1. bixbyite In2O3 (space group Ia-3), Ga on In's site next to N on O's site, charge +2, spin 1/2, on the In site with 6 O at a mean 2.19 Å, about C1 symmetry, nucleus: O with 1 Ga at 2.05 Å and 3 In at 2.16 to 2.20 Å, 2.92 Å from the atom with the most spin: HSE ¹⁷O principal hyperfine coupling constant (smallest in magnitude) -4.53 MHz, intermediate-magnitude principal value of the ¹⁷O hyperfine tensor -4.60 MHz, largest-magnitude principal value of the ¹⁷O hyperfine tensor -14.6 MHz, core contribution to the ¹⁷O Fermi contact term 2.54 MHz
2. monoclinic HfO2 (space group P21/c), N on O's site next to Nb on Hf's site, charge +1, spin 1/2, on the O site with 3 Hf at a mean 2.08 Å, about C1 symmetry, nucleus: O with 3 Hf at 2.04 to 2.13 Å, 2.79 Å from the atom with the most spin: HSE (remark: this charge is never the stable one) ¹⁷O principal hyperfine coupling constant (smallest in magnitude) -2.04 MHz, intermediate-magnitude principal value of the ¹⁷O hyperfine tensor -2.21 MHz, largest-magnitude principal value of the ¹⁷O hyperfine tensor -14.4 MHz, core contribution to the ¹⁷O Fermi contact term 3.22 MHz
3. baddeleyite (zirconia), Ni_Zr, charge +1, spin 1/2, about C1 symmetry, nucleus: O with 3 Zr at 2.05 to 2.19 Å, 2.83 Å from the atom with the most spin: HSE (remark: a lower, rearranged state exists) ¹⁷O principal hyperfine coupling constant (smallest in magnitude) -0.64 MHz, intermediate-magnitude principal value of the ¹⁷O hyperfine tensor -0.88 MHz, largest-magnitude principal value of the ¹⁷O hyperfine tensor -15.6 MHz, core contribution to the ¹⁷O Fermi contact term 4.01 MHz
4. β-gallium oxide (space group C2/m, no. 12), Ca_Ga, charge 0, spin 1/2, on the Ga site with 6 O at a mean 2.00 Å, about C1 symmetry, nucleus: O with 3 Ga at 1.86 to 1.95 Å, 2.77 Å from the atom with the most spin: HSE ¹⁷O principal hyperfine coupling constant (smallest in magnitude) -0.27 MHz, intermediate-magnitude principal value of the ¹⁷O hyperfine tensor -0.55 MHz, largest-magnitude principal value of the ¹⁷O hyperfine tensor -21.5 MHz, core contribution to the ¹⁷O Fermi contact term 5.59 MHz
5. cubic yttrium oxide (space group Ia-3, no. 206), Zr_Y–F_O complex, charge -1, spin 1/2, on the Y site with 6 O at a mean 2.28 Å, about C1 symmetry, nucleus: O with 4 Y at 2.23 to 2.28 Å, 4.06 Å from the atom with the most spin: HSE ¹⁷O principal hyperfine coupling constant (smallest in magnitude) -10.7 MHz, intermediate-magnitude principal value of the ¹⁷O hyperfine tensor -11.1 MHz, largest-magnitude principal value of the ¹⁷O hyperfine tensor -20.8 MHz, core contribution to the ¹⁷O Fermi contact term 2.09 MHz
6. alpha-alumina (space group R-3c, no. 167), Va_O–Zn_Al complex, charge +2, spin 1/2, about C1 symmetry, nucleus: O with 4 Al at 1.86 to 1.98 Å, 5.9 Å from the atom with the most spin: HSE ¹⁷O principal hyperfine coupling constant (smallest in magnitude) 0.52 MHz, intermediate-magnitude principal value of the ¹⁷O hyperfine tensor 0.58 MHz, largest-magnitude principal value of the ¹⁷O hyperfine tensor -13.7 MHz, core contribution to the ¹⁷O Fermi contact term 3.87 MHz
7. tetragonal SrTiO3 (space group I4/mcm), Na on Sr's site next to Sc on Ti's site, charge -1, spin 1/2, about C1 symmetry, nucleus: O with 1 Ti at 1.88 Å, 1 Sc at 2.06 Å, 1 Na at 2.70 Å and 2 Sr at 2.70 to 2.87 Å, 2.53 Å from the atom with the most spin: HSE (remark: this charge is never the stable one; some of the distortion may be the host's own) ¹⁷O principal hyperfine coupling constant (smallest in magnitude) 0.13 MHz, intermediate-magnitude principal value of the ¹⁷O hyperfine tensor 0.82 MHz, largest-magnitude principal value of the ¹⁷O hyperfine tensor -69.4 MHz, core contribution to the ¹⁷O Fermi contact term 20.3 MHz
8. magnesium oxide, Na_Mg–Li_Mg complex, charge -1, spin 1/2, about Cs symmetry, nucleus: O with 5 Mg at 2.07 to 2.10 Å and 1 Li at 2.14 Å, 3.07 Å from the atom with the most spin, mean of 2 alike: HSE (remark: HSE06, which gave the structure, may spread the hole too far) ¹⁷O principal hyperfine coupling constant (smallest in magnitude) 2.06 MHz, intermediate-magnitude principal value of the ¹⁷O hyperfine tensor 2.09 MHz, largest-magnitude principal value of the ¹⁷O hyperfine tensor -9.07 MHz, core contribution to the ¹⁷O Fermi contact term 2.94 MHz
9. ordered Hf0.5Zr0.5O2 (space group Pc, no. 7), W_Hf–Mg_Hf complex, polar orthorhombic phase, Hf and Zr in alternate (001) planes, charge +1, spin 1/2, about C1 symmetry, nucleus: O with 1 Mg at 2.10 Å, 1 Hf at 2.28 Å and 1 Zr at 2.28 Å, with the most spin: HSE ¹⁷O principal hyperfine coupling constant (smallest in magnitude) 80.0 MHz, intermediate-magnitude principal value of the ¹⁷O hyperfine tensor 81.3 MHz, largest-magnitude principal value of the ¹⁷O hyperfine tensor -306 MHz, core contribution to the ¹⁷O Fermi contact term 110 MHz
10. low quartz (silica), Pb_Si, charge -1, spin 1/2, about C1 symmetry, nucleus: O with 2 Si at 1.59 to 1.60 Å, 4.52 Å from the atom with the most spin: HSE ¹⁷O principal hyperfine coupling constant (smallest in magnitude) -6.98 MHz, intermediate-magnitude principal value of the ¹⁷O hyperfine tensor -7.13 MHz, largest-magnitude principal value of the ¹⁷O hyperfine tensor -11.7 MHz, core contribution to the ¹⁷O Fermi contact term 1.01 MHz
11. alpha-quartz GeO2 (space group P3121), F on O's site next to a vacancy of O, charge 0, spin 1/2, about C1 symmetry, nucleus: O with 2 Ge at 1.73 to 1.78 Å, 1.78 Å from the atom with the most spin, the higher in isotropic coupling's size of 2 such: HSE (remark: this charge is never the stable one) ¹⁷O principal hyperfine coupling constant (smallest in magnitude) -46.3 MHz, intermediate-magnitude principal value of the ¹⁷O hyperfine tensor -46.7 MHz, largest-magnitude principal value of the ¹⁷O hyperfine tensor -83.0 MHz, core contribution to the ¹⁷O Fermi contact term 9.15 MHz
12. hafnon (hafnium silicate), N_O–N_O complex, charge +1, spin 1/2, about C1 symmetry, nucleus: O with 1 Si at 1.61 Å and 2 Hf at 2.13 to 2.30 Å, 2.83 Å from the atom with the most spin: HSE (remark: a lower, rearranged state exists) ¹⁷O principal hyperfine coupling constant (smallest in magnitude) -0.48 MHz, intermediate-magnitude principal value of the ¹⁷O hyperfine tensor -0.59 MHz, largest-magnitude principal value of the ¹⁷O hyperfine tensor -8.63 MHz, core contribution to the ¹⁷O Fermi contact term 2.02 MHz